Calculated properties

* 4H-SiC [P63mc], As on Si's site next to a vacancy of C, 4H polytype, charge 0, spin 1/2, on the hexagonal site of Si and the quasi-cubic site of C, about Cs symmetry, nucleus: Si with 4 C at 1.88 to 1.90 Å, 3.06 Å from the atom with the most spin, mean of 2 alike: DD-PBE0 on HSE06 geometries (remark: the isotropic part lacks core polarization) isotropic ²⁹Si hyperfine coupling a -28.1 MHz, axial ²⁹Si hyperfine coupling b (A∥ = a + 2b) -2.85 MHz
* the gas-phase ion-pair formation e⁻ + ZnH2 → ZnH⁺ + H⁻ + e⁻: B2GP-PLYP-D3(BJ)//ωB97X-D3(BJ) (remark: not checked against measurements) thermochemical threshold energy at 0 K 10.61 eV
* unimolecular decomposition of SnH₂(OH)(g) to SnH(OH)(g) and H(g): CCSD(T)//ωB97X-D3(BJ) (remark: not checked against measurements) bond dissociation energy at 0 K 1.47 eV
* amorphous phase of InGaZnO₄ (270 K/ps quench), Zn atom (bonded to 3 O; to 4 O without the defect; 3.75 Å from the defect) at an O vacancy (charge 0; the missing O was bonded to 1 In, 1 Ga and 1 Zn; nearest metals Zn at 1.3 Å, Ga at 2.0 Å, In at 2.4 Å, Ga at 3.2 Å and Ga at 3.5 Å): LAK on r2SCAN geometries (remark: such values missed their lab check; a learned potential made the glass) quadrupole coupling C_Q of ⁶⁷Zn 43.6 MHz